1. Sc2CrN2O2 (P-6m2, No. 187): HSE06 hybrid DFT calculated band gap 0.0 eV
2. Ga2PSb (P-4m2): DFT-LDA calculated band gap 0.3 eV